DFT results

crystal & symmetry & functional & result \\
\hline
trigonal V$_2$CH & P-3m1 & DFT-r2SCAN & r2SCAN electron-phonon resistivity at 300 K in the lowest-resistivity direction 9.96 uOhm cm; resistivity ratio of the least conductive to the most conductive direction at the r2SCAN level 1.35; phonon contribution to the resistivity at 77 K (Ziman formula, r2SCAN meta-GGA) 0.60 uOhm cm; r2SCAN relative temperature coefficient of the electron-phonon resistivity, d(ln ρ)/dT, at 300 K 0.485 % per K; electron transport lifetime τ$_{tr}$ at 300 K (Drude model, r2SCAN) 16.2 fs; plasma energy ħω_p (r2SCAN) 5.01 eV \\
Na4Ca2N & P-3m1 & DFT-r2SCAN & r2SCAN electron-phonon resistivity at 300 K in the lowest-resistivity direction 3.67 uOhm cm; resistivity ratio of the least conductive to the most conductive direction at the r2SCAN level 34.71; phonon contribution to the resistivity at 77 K (Ziman formula, r2SCAN meta-GGA) 0.96 uOhm cm; r2SCAN relative temperature coefficient of the electron-phonon resistivity, d(ln ρ)/dT, at 300 K 0.360 % per K; electron transport lifetime τ$_{tr}$ at 300 K (Drude model, r2SCAN) 45.4 fs; plasma energy ħω_p (r2SCAN) 4.45 eV \\
hexagonal PdGaO$_2$ & P6$_3$/mmc & DFT-r2SCAN & r2SCAN electron-phonon resistivity at 300 K in the lowest-resistivity direction 3.99 uOhm cm; resistivity ratio of the least conductive to the most conductive direction at the r2SCAN level 19.58; phonon contribution to the resistivity at 77 K (Ziman formula, r2SCAN meta-GGA) 0.91 uOhm cm; r2SCAN relative temperature coefficient of the electron-phonon resistivity, d(ln ρ)/dT, at 300 K 0.394 % per K; electron transport lifetime τ$_{tr}$ at 300 K (Drude model, r2SCAN) 55.5 fs; plasma energy ħω_p (r2SCAN) 3.89 eV \\
cubic LiZr$_3$N$_4$ & Pm-3m & DFT-r2SCAN & r2SCAN electron-phonon resistivity at 300 K in the lowest-resistivity direction 20.62 uOhm cm; resistivity ratio of the least conductive to the most conductive direction at the r2SCAN level 1.00; phonon contribution to the resistivity at 77 K (Ziman formula, r2SCAN meta-GGA) 1.28 uOhm cm; temperature coefficient of resistivity (TCR) due to electron-phonon scattering at 300 K 0.478 % per K; electron transport lifetime τ$_{tr}$ at 300 K (Drude model, r2SCAN) 9.3 fs; plasma energy ħω_p (r2SCAN) 5.06 eV \\
kotulskite (PdTe) & P6$_3$/mmc & DFT-r2SCAN & r2SCAN electron-phonon resistivity at 300 K in the lowest-resistivity direction 22.32 uOhm cm; resistivity ratio of the least conductive to the most conductive direction at the r2SCAN level 1.56; phonon contribution to the resistivity at 77 K (Ziman formula, r2SCAN meta-GGA) 6.20 uOhm cm; r2SCAN relative temperature coefficient of the electron-phonon resistivity, d(ln ρ)/dT, at 300 K 0.343 % per K; electron transport lifetime τ$_{tr}$ at 300 K (Drude model, r2SCAN) 5.1 fs; plasma energy ħω_p (r2SCAN) 5.71 eV \\
hexagonal ScZrInN & P6$_3$mc & DFT-r2SCAN & r2SCAN electron-phonon resistivity at 300 K in the lowest-resistivity direction 10.37 uOhm cm; resistivity ratio of the least conductive to the most conductive direction at the r2SCAN level 19.15; phonon contribution to the resistivity at 77 K (Ziman formula, r2SCAN meta-GGA) 1.72 uOhm cm; r2SCAN relative temperature coefficient of the electron-phonon resistivity, d(ln ρ)/dT, at 300 K 0.408 % per K; electron transport lifetime τ$_{tr}$ at 300 K (Drude model, r2SCAN) 24.1 fs; plasma energy ħω_p (r2SCAN) 3.66 eV \\
hexagonal Zr$_4$N$_3$ & P6$_3$/mmc & DFT-r2SCAN & r2SCAN electron-phonon resistivity at 300 K in the lowest-resistivity direction 31.37 uOhm cm; resistivity ratio of the least conductive to the most conductive direction at the r2SCAN level 2.70; phonon contribution to the resistivity at 77 K (Ziman formula, r2SCAN meta-GGA) 5.60 uOhm cm; r2SCAN relative temperature coefficient of the electron-phonon resistivity, d(ln ρ)/dT, at 300 K 0.414 % per K; electron transport lifetime τ$_{tr}$ at 300 K (Drude model, r2SCAN) 8.2 fs; plasma energy ħω_p (r2SCAN) 3.32 eV \\
CaF2-type PtAl$_2$ & - & DFT-r2SCAN & r2SCAN electron-phonon resistivity at 300 K in the lowest-resistivity direction 6.92 uOhm cm; resistivity ratio of the least conductive to the most conductive direction at the r2SCAN level 1.00; phonon contribution to the resistivity at 77 K (Ziman formula, r2SCAN meta-GGA) 1.00 uOhm cm; temperature coefficient of resistivity (TCR) due to electron-phonon scattering at 300 K 0.379 % per K; electron transport lifetime τ$_{tr}$ at 300 K (Drude model, r2SCAN) 10.6 fs; plasma energy ħω_p (r2SCAN) 8.17 eV \\
hexagonal BaCaAg$_{10}$ & P6/mmm & DFT-r2SCAN & r2SCAN electron-phonon resistivity at 300 K in the lowest-resistivity direction 8.05 uOhm cm; resistivity ratio of the least conductive to the most conductive direction at the r2SCAN level 2.63; phonon contribution to the resistivity at 77 K (Ziman formula, r2SCAN meta-GGA) 3.02 uOhm cm; r2SCAN relative temperature coefficient of the electron-phonon resistivity, d(ln ρ)/dT, at 300 K 0.341 % per K; electron transport lifetime τ$_{tr}$ at 300 K (Drude model, r2SCAN) 12.8 fs; plasma energy ħω_p (r2SCAN) 5.27 eV \\
tetragonal ThB$_4$ & P4/mbm & DFT-r2SCAN & r2SCAN electron-phonon resistivity at 300 K in the lowest-resistivity direction 6.32 uOhm cm; resistivity ratio of the least conductive to the most conductive direction at the r2SCAN level 2.12; ρ$_{ph}$(77 K) from Ziman's resistivity formula 0.74 uOhm cm; r2SCAN relative temperature coefficient of the electron-phonon resistivity, d(ln ρ)/dT, at 300 K 0.541 % per K; electron transport lifetime τ$_{tr}$ at 300 K (Drude model, r2SCAN) 20.8 fs; plasma energy ħω_p (r2SCAN) 4.91 eV \\
tetragonal DyMg$_2$Rh$_3$ & P4/mmm & DFT-r2SCAN & r2SCAN electron-phonon resistivity at 300 K in the lowest-resistivity direction 4.61 uOhm cm; resistivity ratio of the least conductive to the most conductive direction at the r2SCAN level 1.25; ρ$_{ph}$(77 K) from Ziman's resistivity formula 0.95 uOhm cm; r2SCAN relative temperature coefficient of the electron-phonon resistivity, d(ln ρ)/dT, at 300 K 0.355 % per K; electron transport lifetime τ$_{tr}$ at 300 K (Drude model, r2SCAN) 28.3 fs; plasma energy ħω_p (r2SCAN) 5.70 eV \\
tetragonal SrCu$_9$Au$_4$ & I4/mcm & DFT-r2SCAN & r2SCAN electron-phonon resistivity at 300 K in the lowest-resistivity direction 8.25 uOhm cm; resistivity ratio of the least conductive to the most conductive direction at the r2SCAN level 1.30; phonon contribution to the resistivity at 77 K (Ziman formula, r2SCAN meta-GGA) 1.66 uOhm cm; r2SCAN relative temperature coefficient of the electron-phonon resistivity, d(ln ρ)/dT, at 300 K 0.352 % per K; electron transport lifetime τ$_{tr}$ at 300 K (Drude model, r2SCAN) 23.3 fs; plasma energy ħω_p (r2SCAN) 4.84 eV \\
orthorhombic LiScPt & Cmcm & DFT-r2SCAN & r2SCAN electron-phonon resistivity at 300 K in the lowest-resistivity direction 34.55 uOhm cm; resistivity ratio of the least conductive to the most conductive direction at the r2SCAN level 1.16; phonon contribution to the resistivity at 77 K (Ziman formula, r2SCAN meta-GGA) 6.10 uOhm cm; r2SCAN relative temperature coefficient of the electron-phonon resistivity, d(ln ρ)/dT, at 300 K 0.367 % per K; electron transport lifetime τ$_{tr}$ at 300 K (Drude model, r2SCAN) 12.9 fs; plasma energy ħω_p (r2SCAN) 3.23 eV \\
orthorhombic HoPdGa & Pnma & DFT-r2SCAN & r2SCAN electron-phonon resistivity at 300 K in the lowest-resistivity direction 33.31 uOhm cm \\
orthorhombic V$_3$MoN$_4$ & Fmm2 & DFT-r2SCAN & r2SCAN electron-phonon resistivity at 300 K in the lowest-resistivity direction 8.85 uOhm cm \\
DyPdCuSi2 & I-4m2 & DFT-r2SCAN & r2SCAN electron-phonon resistivity at 300 K in the lowest-resistivity direction 8.34 uOhm cm; resistivity ratio of the least conductive to the most conductive direction at the r2SCAN level 1.61; phonon contribution to the resistivity at 77 K (Ziman formula, r2SCAN meta-GGA) 1.67 uOhm cm; r2SCAN relative temperature coefficient of the electron-phonon resistivity, d(ln ρ)/dT, at 300 K 0.376 % per K; electron transport lifetime τ$_{tr}$ at 300 K (Drude model, r2SCAN) 14.1 fs; plasma energy ħω_p (r2SCAN) 5.58 eV \\
orthorhombic ScMg$_3$B$_8$ & Fmmm & DFT-r2SCAN & r2SCAN electron-phonon resistivity at 300 K in the lowest-resistivity direction 20.91 uOhm cm \\
Y2Cu3Zn8Al6 & R-3m & DFT-r2SCAN & r2SCAN electron-phonon resistivity at 300 K in the lowest-resistivity direction 11.44 uOhm cm; resistivity ratio of the least conductive to the most conductive direction at the r2SCAN level 1.53; phonon contribution to the resistivity at 77 K (Ziman formula, r2SCAN meta-GGA) 2.12 uOhm cm; r2SCAN relative temperature coefficient of the electron-phonon resistivity, d(ln ρ)/dT, at 300 K 0.372 % per K; Drude relaxation time at 300 K 21.8 fs; plasma energy ħω_p (r2SCAN) 3.89 eV \\
tetragonal GaHf$_4$Ge$_3$Te$_4$ & P-42m & DFT-r2SCAN & r2SCAN electron-phonon resistivity at 300 K in the lowest-resistivity direction 13.09 uOhm cm; resistivity ratio of the least conductive to the most conductive direction at the r2SCAN level 12.90; phonon contribution to the resistivity at 77 K (Ziman formula, r2SCAN meta-GGA) 2.83 uOhm cm; r2SCAN relative temperature coefficient of the electron-phonon resistivity, d(ln ρ)/dT, at 300 K 0.364 % per K; electron transport lifetime τ$_{tr}$ at 300 K (Drude model, r2SCAN) 19.7 fs; plasma energy ħω_p (r2SCAN) 3.62 eV \\
orthorhombic TiV$_2$B$_6$ & Cmmm & DFT-r2SCAN & r2SCAN electron-phonon resistivity at 300 K in the lowest-resistivity direction 10.00 uOhm cm; resistivity ratio of the least conductive to the most conductive direction at the r2SCAN level 1.20; phonon contribution to the resistivity at 77 K (Ziman formula, r2SCAN meta-GGA) 0.45 uOhm cm; r2SCAN relative temperature coefficient of the electron-phonon resistivity, d(ln ρ)/dT, at 300 K 0.495 % per K; electron transport lifetime τ$_{tr}$ at 300 K (Drude model, r2SCAN) 15.2 fs; plasma energy ħω_p (r2SCAN) 5.36 eV \\
rhombohedral HfTiC$_2$ & R-3m & DFT-r2SCAN & r2SCAN electron-phonon resistivity at 300 K in the lowest-resistivity direction 13.00 uOhm cm; resistivity ratio of the least conductive to the most conductive direction at the r2SCAN level 1.10; phonon contribution to the resistivity at 77 K (Ziman formula, r2SCAN meta-GGA) 0.78 uOhm cm; temperature coefficient of resistivity (TCR) due to electron-phonon scattering at 300 K 0.518 % per K; electron transport lifetime τ$_{tr}$ at 300 K (Drude model, r2SCAN) 25.0 fs; plasma energy ħω_p (r2SCAN) 3.76 eV \\
tetragonal W$_2$Tc$_5$Ge$_2$ & I4/mmm & DFT-r2SCAN & r2SCAN electron-phonon resistivity at 300 K in the lowest-resistivity direction 23.65 uOhm cm; resistivity ratio of the least conductive to the most conductive direction at the r2SCAN level 7.84; phonon contribution to the resistivity at 77 K (Ziman formula, r2SCAN meta-GGA) 5.07 uOhm cm; r2SCAN relative temperature coefficient of the electron-phonon resistivity, d(ln ρ)/dT, at 300 K 0.363 % per K; electron transport lifetime τ$_{tr}$ at 300 K (Drude model, r2SCAN) 6.2 fs; plasma energy ħω_p (r2SCAN) 4.85 eV \\
cubic Sr$_{15}$LaBi$_{12}$Br$_4$ & Im-3m & DFT-r2SCAN & r2SCAN electron-phonon resistivity at 300 K in the lowest-resistivity direction 85.72 uOhm cm; resistivity ratio of the least conductive to the most conductive direction at the r2SCAN level 1.00; phonon contribution to the resistivity at 77 K (Ziman formula, r2SCAN meta-GGA) 19.77 uOhm cm; r2SCAN relative temperature coefficient of the electron-phonon resistivity, d(ln ρ)/dT, at 300 K 0.339 % per K; electron transport lifetime τ$_{tr}$ at 300 K (Drude model, r2SCAN) 12.0 fs; plasma energy ħω_p (r2SCAN) 2.18 eV \\
monoclinic ScTi$_5$N$_6$ & C2/m & DFT-r2SCAN & r2SCAN electron-phonon resistivity at 300 K in the lowest-resistivity direction 21.33 uOhm cm \\
PrCu2Al3 intermetallic & No. 191 & DFT-r2SCAN & r2SCAN electron-phonon resistivity at 300 K in the lowest-resistivity direction 18.10 uOhm cm; resistivity ratio of the least conductive to the most conductive direction at the r2SCAN level 1.03; phonon contribution to the resistivity at 77 K (Ziman formula, r2SCAN meta-GGA) 3.03 uOhm cm; r2SCAN relative temperature coefficient of the electron-phonon resistivity, d(ln ρ)/dT, at 300 K 0.365 % per K; Drude relaxation time at 300 K 14.6 fs; plasma energy ħω_p (r2SCAN) 4.28 eV \\
NaLiC12 & Immm & DFT-r2SCAN & r2SCAN electron-phonon resistivity at 300 K in the lowest-resistivity direction 3.34 uOhm cm; resistivity ratio of the least conductive to the most conductive direction at the r2SCAN level 12.32; phonon contribution to the resistivity at 77 K (Ziman formula, r2SCAN meta-GGA) 0.34 uOhm cm; r2SCAN relative temperature coefficient of the electron-phonon resistivity, d(ln ρ)/dT, at 300 K 0.681 % per K; electron transport lifetime τ$_{tr}$ at 300 K (Drude model, r2SCAN) 33.4 fs; plasma energy ħω_p (r2SCAN) 5.50 eV \\
orthorhombic Mg$_5$Rh$_6$Tl & Immm & DFT-r2SCAN & r2SCAN electron-phonon resistivity at 300 K in the lowest-resistivity direction 6.33 uOhm cm \\
cubic Sc$_7$O$_8$ & Fm-3m & DFT-r2SCAN & r2SCAN electron-phonon resistivity at 300 K in the lowest-resistivity direction 33.50 uOhm cm; resistivity ratio of the least conductive to the most conductive direction at the r2SCAN level 1.00; ρ$_{ph}$(77 K) from Ziman's resistivity formula 2.44 uOhm cm; r2SCAN relative temperature coefficient of the electron-phonon resistivity, d(ln ρ)/dT, at 300 K 0.423 % per K; electron transport lifetime τ$_{tr}$ at 300 K (Drude model, r2SCAN) 6.8 fs; plasma energy ħω_p (r2SCAN) 4.63 eV \\
PrNi2Pd2Al & Cmmm & DFT-r2SCAN & r2SCAN electron-phonon resistivity at 300 K in the lowest-resistivity direction 10.59 uOhm cm \\
tetragonal CaPt$_2$AuB & P4/nmm & DFT-r2SCAN & r2SCAN electron-phonon resistivity at 300 K in the lowest-resistivity direction 15.80 uOhm cm \\
dysprosium copper silicide (DyCu2Si2) & No. 139 & DFT-r2SCAN & r2SCAN electron-phonon resistivity at 300 K in the lowest-resistivity direction 9.25 uOhm cm; resistivity ratio of the least conductive to the most conductive direction at the r2SCAN level 1.07; phonon contribution to the resistivity at 77 K (Ziman formula, r2SCAN meta-GGA) 1.33 uOhm cm; r2SCAN relative temperature coefficient of the electron-phonon resistivity, d(ln ρ)/dT, at 300 K 0.384 % per K; electron transport lifetime τ$_{tr}$ at 300 K (Drude model, r2SCAN) 18.8 fs; plasma energy ħω_p (r2SCAN) 5.19 eV \\
Ti4PdB6 & P-6m2 & DFT-r2SCAN & r2SCAN electron-phonon resistivity at 300 K in the lowest-resistivity direction 44.95 uOhm cm; resistivity ratio of the least conductive to the most conductive direction at the r2SCAN level 3.01; phonon contribution to the resistivity at 77 K (Ziman formula, r2SCAN meta-GGA) 7.96 uOhm cm; r2SCAN relative temperature coefficient of the electron-phonon resistivity, d(ln ρ)/dT, at 300 K 0.392 % per K; electron transport lifetime τ$_{tr}$ at 300 K (Drude model, r2SCAN) 8.5 fs; plasma energy ħω_p (r2SCAN) 3.16 eV \\